{"compound": "N_O defect in a-In-Ga-Zn-O with a cation ratio of In:Ga:Zn = 1:1:2", "system": "at an O site originally bonded to Ga at 1.88 Å, Zn at 2.02 Å, Zn at 2.07 Å, Zn at 2.08 Å", "method": "HSE06 hybrid DFT", "remark": "a learned potential made the glass; not checked against measurements, and a related check on crystals missed; a single hole may be bound too weakly; one site in one model; may include the glass's own relaxation; includes a lasting rearrangement of the glass", "transition level ε(−/0) measured down from the CBM [eV]": 1.60, "transition level ε(−/0) measured from the VBM [eV]": 0.97}
{"compound": "third transition state in the aqueous cleavage of the Si-As bond of Si(OH)3-AsH2 (a cluster model of arsenic-doped silicon) by F⁻", "system": "3 further explicit waters, etchant at 1 mol/L, associative path; at this point: H transfer", "method": "B3LYP-D4/C-PCM", "Si–As_LG distance (LG: leaving group) [Å]": 4.011, "modulus of the imaginary frequency ωi [cm^-1]": 1158}
{"compound": "electron-impact fragmentation of WF3Cl2 gas into the cation WF3Cl⁺ and the atomic anion Cl⁻", "method": "CCSD(T)//ωB97X-D3(BJ)", "remark": "not checked against measurements", "thermochemical threshold Eth(0 K) [eV]": 8.39}
{"compound": "shorted capacitor of wurtzite Al0.67Sc0.33N (0001) on Pt(111) and under Ti-ended TiN(111)", "system": "8 cation planes thick, ordered alloy with zigzag chains of the rarer cation, fcc Pt and rock-salt TiN strained to fit the film, abrupt single-domain model, polarized toward the top interface", "method": "TASK on r2SCAN+rVV10 geometries", "remark": "the same calculation in HSE06 missed its lab check; the top electrode is strained by up to 5.6%", "electron barrier height for polarization directed away from the interface [eV]": 2.37, "n-type Schottky barrier with polarisation pointing towards the interface [eV]": 2.12, "hole Schottky barrier height with polarization pointing away from the interface [eV]": 1.57, "hole barrier height for polarization directed toward the interface [eV]": 1.82}
{"compound": "polar o-HfO2 co-doped on the cation sublattice with Al (6.25%) and Nb (6.25%)", "system": "stress-free, one quasi-random Hf28Al2Nb2O64 cell", "method": "HSE06 on r2SCAN+rVV10 geometries", "remark": "not checked against measurements", "calculated band gap (counting any defect levels) [eV]": 4.71}
{"compound": "wurtzite CoO(0001) with 5.7 bridging OH per nm² (a model of cobalt's native oxide)", "system": "reaction [C4H9S]* + MoCl5 → Cl* + [C4H9S]MoCl4 at a full inhibitor layer of butanethiol (bound by BuSH + OH* → C4H9S* + H2O; 5.7 per nm²), less one molecule per cell,, 1.40 nm² cell, gas at 10 Pa", "method": "transition-state theory on HSE06-D3(BJ)//r2SCAN+rVV10", "remark": "not checked against measurements; from a constrained structure, not a true saddle; in the adsorbed product the ligand only bridges to the surface; its electronic state is in doubt; other bonds change too; the adsorbed precursor is ionized, so this holds only at about one per cell; the top may be a constrained point on the way into the layer; with estimated vibrations", "common logarithm of the net per-site reaction rate in s⁻¹ at 250 °C, competition from other reactions ignored": -6.3, "common logarithm of the net per-site reaction rate in s⁻¹ at 400 °C, competition from other reactions ignored": -4.9, "common logarithm of the net per-site reaction rate in s⁻¹ at 550 °C, competition from other reactions ignored": -4.1}
{"compound": "vacancy-compensated Mg-doped Pca2₁ ZrO2, Mg on 3.12% of cation sites and vacancies on 1.56% of O sites", "system": "(111) film at 0% biaxial strain, one quasi-random Zr31MgO63 cell, uniform polarization reversal through the tetragonal structure", "method": "r2SCAN meta-GGA", "remark": "the same calculation in r2SCAN+rVV10 missed its lab check; real films switch at far lower fields", "intrinsic switching field from the maximum slope of the energy path, forward [MV/cm]": 8.9, "theoretical intrinsic coercivity from the steepest slope of the polarization-reversal path, backward [MV/cm]": 7.0}
{"compound": "V_O + F near the interface of a-HfO2 on a-InGaZnO4", "system": "2.4 Å into the amorphous InGaZnO4 from interface 1", "method": "r2SCAN meta-GGA", "remark": "one site in one model; includes a wider rearrangement of the stack; a lower structure may be missing; not checked against measurements", "energy gain on capture of a free F atom (positive if bound), Fermi level at the a-InGaZnO4 valence band maximum [eV]": 3.26, "energy released on binding a free F atom, with the Fermi level at mid-gap of amorphous InGaZnO4 [eV]": 4.01, "fluorine binding energy (positive when bound, relative to the free atom) for EF at the bottom of the conduction band of amorphous InGaZnO4 [eV]": 4.77}
{"compound": "c-elemental silicon", "system": "C interstitial paired with a substitutional Ga dopant, net spin 1 μB at charge 0 and 0 μB at charge -1, in a metastable form at charge 0", "method": "HISS", "remark": "from an extrapolated curve; such barriers missed their lab check, and real ones can be far lower", "ΔEb for hole capture, q = -1 (classical, from potential energy curves along the configuration coordinate) [eV]": 1.62}
{"compound": "amorphous HfO2 surface with an OH density of 6.7 nm⁻²", "system": "reaction [C6H5N]H* + HfCp2Me2 → [C6H5N]Hf(C5H5)2Me* + CH4 (HfCp2Me2 = bis(cyclopentadienyl)dimethylhafnium) at a full inhibitor layer of aniline (bound by aniline + OH* → C6H6N* + H2O; 4.2 per nm²), less one molecule per cell,, 1.19 nm² cell, gas at 10 Pa", "method": "transition-state theory on ωB97M-V//r2SCAN+rVV10", "remark": "not checked against measurements; one patch of a glass that a learned potential made; with estimated vibrations", "Arrhenius activation energy Ea with the adsorbed state as initial state, T = 250 °C [eV]": 1.63, "decadic logarithm of the rate coefficient in s⁻¹ for reaction out of the adsorbed state at 250 °C": -4.9, "decadic logarithm of the reverse reaction rate constant, k in s⁻¹, at 250 °C": -0.5, "log10 of the reactive sticking probability at 250 °C": -14.9}
{"compound": "Ti on the Al sublattice at the metastable structure of the Σ5 (310)[001] symmetric tilt boundary in θ-CuAl2", "system": "one solute atom per 0.91 nm²", "method": "r2SCAN meta-GGA", "remark": "not checked against measurements", "segregation energy at the most stable site, relative to a substitutional site in bulk CuAl2 (negative = favorable segregation) [eV]": -0.79}
{"compound": "missing O atom near the interface of amorphous Al2O3 with amorphous In3GaZn2O8", "system": "0.4 Å into the amorphous In3GaZn2O8 from interface 1", "method": "HISS", "remark": "one site in one model; one charge is only metastable; the glass itself may hold the carrier; a lower structure may be missing; the same calculation in HSE06 missed its lab check", "(+2/0) charge transition level above the VBM of amorphous In3GaZn2O8 [eV]": 3.60}
{"compound": "oxygen vacancy near the Al2O3/Al0.25Ga0.75N(0001) interface", "system": "0.8 Å into the amorphous Al2O3 from interface 1, the Ga face, (0001), of Al0.25Ga0.75N against Al2O3, total charge +1, reaction: H in the O vacancy → the vacancy + H on a nearby anion", "method": "r2SCAN meta-GGA", "remark": "one path at one site in one model; not checked against measurements", "Ea,fwd [eV]": 1.98, "activation energy of the reverse reaction [eV]": 0.60, "ΔE = E_final − E_initial [eV]": 1.38}
{"compound": "OH-terminated amorphous InGaZnO4 (6.9 OH nm⁻²)", "system": "C atom (bonded to 3 F and C; one of 2 alike) of intact adsorbed hexafluoroacetylacetone (enol), coverage 0.86 per nm²", "method": "HSE06 ΔSCF on r2SCAN+rVV10 geometries", "remark": "its lab check passed, but had no case like this; one small patch, and a learned potential made the glass; the surface is metastable, as it has a lower form; at best metastable, as a reacted form is lower; a bond of the surface opens", "C 1s BE (vs. E_vac of the adsorbate-free surface, one-point calibration to experiment) [eV]": 297.54}
{"compound": "gas-phase dissociative electron attachment e⁻ + IrMeCl → IrMe + Cl⁻", "method": "r2SCAN-D4//ωB97X-D3(BJ)", "remark": "not checked against measurements; a ground state's spin is unsure", "thermochemical threshold Eth(0 K) [eV]": -0.11}
{"compound": "vacancy at a S site in free-standing monolayer puckered GeS", "method": "rev-vdW-DF2", "lowest-energy charge state for a mid-gap Fermi level [e]": 0.00}
{"compound": "hexafluoroacetylacetone (enol) adsorbed on bare CoSi2(111), ending in a Si-Co-Si trilayer", "system": "coverage 0.91 per nm², intact", "method": "r2SCAN+rVV10", "adsorbate net charge from Bader analysis [e]": -1.80, "work function shift upon adsorption [eV]": 0.20}
{"compound": "perovskite-phase KNbO3", "system": "(001) film at +2% biaxial strain, space group Amm2, pseudocubic axes a ≤ b", "method": "DFT (PBEsol)", "remark": "not checked against measurements; the cell is polar, so this may be a frozen ferroelectric's response", "ionic polarization P_ion (nominal charges) [μC/cm²]": 31.4}
{"compound": "NH3-assisted Si(OH)3-N(SiH3)2 + H2O reaction (aqueous Si–N cleavage, silicon nitride cluster model)", "system": "3 further explicit waters, etchant at 1 mol/L, associative path", "method": "ωB97M-V/SMD//B3LYP-D4", "remark": "this method missed its lab check; the change with temperature is unreliable; ωB97M-V's Si-N barriers are far below those from measured etch rates", "ΔG‡ at 80 °C (maximum rise in G from the reactants or any prior minimum) [kJ/mol]": 87.1, "log10 of the Eyring rate constant per bond (s⁻¹) at 80 °C and 1 M etchant": 0.0}
{"compound": "aluminium (Al)", "space_group": "Fm-3m", "system": "(310) facet, 15.8 Å slab, with a stepped cut in a cell of 6.31 × 7.98 Å, for the Al atom 1.05 Å below the outermost atom", "method": "r2SCAN meta-GGA", "Bader charge [e]": 0.09, "nearest-neighbour Al-Al distance [Å]": 2.738}
{"compound": "zinc-blende indium(III) arsenide", "system": "Sb incorporated on the In sublattice, charge +2, no free-carrier scattering, 1e20 defects/cm³", "method": "PBEsol (partly with r2SCAN force constants) + T-matrix and Boltzmann transport", "remark": "the same calculation in r2SCAN missed its lab check on dopants that give free carriers; the host's gap nearly or wholly closes in this functional", "average phonon-defect relaxation rate 1/τ at 0.5 THz, mass mismatch only [ns⁻¹]": 0.00030, "average phonon-defect relaxation rate 1/τ at 1 THz, mass mismatch only [ns⁻¹]": 0.011, "average phonon-defect relaxation rate 1/τ at 1.5 THz, mass mismatch only [ns⁻¹]": 0.24, "average phonon-defect relaxation rate 1/τ at 2 THz, mass mismatch only [ns⁻¹]": 0.18}
{"compound": "three-step thermal ALD of Ru on the Ru(0001) surface with sequential RuOF4, HI and H2 exposures", "system": "doses: 10 Pa for 2 s then 100 Pa for 10 s then 100 Pa for 10 s, with 5 s purges", "method": "a mean-field microkinetic model on r2SCAN+rVV10//rev-vdW-DF2 (worse than guessing on published processes)", "remark": "this model missed its lab check; depends on steps whose barriers are unknown; the window has gaps; near this end, the outcome rests on a by-product's vapour pressure, which is very unsure; near this end, the cycles swing, perhaps falsely, and their mean is taken", "low-temperature edge of the ALD window for temperatures scanned from 50 to 400 °C [°C]": 150}
{"compound": "scission of surface-bound CNH into surface-bound NH and a carbon adatom on the Al termination of Al3Ti(110)", "method": "optB88-vdW//rev-vdW-DF2", "remark": "not checked against measurements", "reaction energy for separately adsorbed reactants and products [eV]": -1.02}
{"compound": "the reaction MoOCl2* → MoCl2* + O* on Si-terminated Mo5Si3(110)", "method": "rev-vdW-DF2", "remark": "this method puts whole depositions too far uphill", "reaction energy for separately adsorbed reactants and products [eV]": -0.67}
{"compound": "one Rh atom on free-standing monolayer h-BN with a 21.8° tilt boundary of pentagons and heptagons, with B-B bonds", "method": "HSE06+rVV10 on r2SCAN+rVV10 geometries", "remark": "the same calculation in r2SCAN+rVV10 missed its lab check", "binding energy at the most stable site, relative to the free atom (positive = bound) [eV]": 2.00, "relative energy of the permeation transition state (reference: isolated atom) [eV]": 1.45, "energy change from an adatom on the pristine sheet to the most stable site [eV]": -1.05, "energy at the through-sheet saddle point with respect to an adatom on the defect-free sheet [eV]": 2.40}
{"compound": "Ir(111)-(2×2)-O (θ = 1/4, fcc sites)", "system": "O atom (in OH; bonded to H, and to Ir of the surface; accepting an H bond from O) of reacted H2O2 (split into 2 × OH (on Ir)), coverage 0.98 per nm²", "method": "r2SCAN on r2SCAN+rVV10 geometries", "remark": "other products may be lower", "ground-state partial charge on O from Bader analysis [e]": -1.09, "Bader charge on core-ionised O, counting the hole's positive charge [e]": -0.76, "Bader electron gain ΔN of the adsorbate in response to core ionization (overestimates the transferred charge)": 0.53}
{"compound": "gas-phase dissociation AlH2(hmds)⁺ → AlH(hmds) + H⁺", "system": "hmds: bis(trimethylsilyl)amido", "method": "ωB97M-V//ωB97X-D3(BJ)", "remark": "not checked against measurements", "dissociation energy at 0 K [eV]": 8.97}
{"compound": "unsupported 4-cation-layer ZrO2 (-111) slab cleaved from the monoclinic P21/c phase", "system": "bare", "method": "r2SCAN+rVV10", "remark": "not checked against measurements", "γ_surf (mean of both faces) [J/m²]": 1.36, "energy with respect to the bulk monoclinic (P21/c) phase [meV per cation]": 471.0, "size of the vacuum-level shift from one face to the other [eV]": 0.00}
{"compound": "pseudomorphic Au on Zn(0001)", "method": "DFT (PBEsol)", "remark": "the same calculation in r2SCAN+rVV10 missed its lab check on wetting; a layer relaxed to another structure in this method", "energy per atom to add ML 3, referenced to strain-free bulk metal [eV]": 0.34}
{"compound": "gas-phase reaction [SrCl2]2 → 2 SrCl2", "method": "a collision-limit estimate on ωB97M(2)//PBE0-D3(BJ)", "remark": "not checked against measurements", "log10 of the upper-bound first-order rate constant (s⁻¹) in the high-pressure limit at 200 °C": -8.0, "log10 of the upper-bound first-order rate constant (s⁻¹) in the high-pressure limit at 300 °C": -3.4, "log10 of the upper-bound first-order rate constant (s⁻¹) in the high-pressure limit at 400 °C": -0.1}
{"compound": "zinc-blende gallium(III) arsenide", "space_group": "F-43m", "system": "N incorporated on the As sublattice, charge 0, atom: Ga with 1 N at 2.07 Å and 3 As at 2.50 to 2.51 Å, 2.1 Å from the defect", "method": "HSE06 ΔSCF on r2SCAN geometries", "remark": "such values missed their lab check, which had only other elements; one k-point can split like atoms by about 0.3 eV", "Ga 2p core-level shift relative to the perfect crystal [eV]": 0.31}
{"compound": "cyclo-CCCHCHCHCH_ads at the Mo(321) surface", "method": "rev-vdW-DF2", "remark": "this method missed its lab check", "formation energy (reference species: CH4(g), H2(g)) [eV]": 4.64}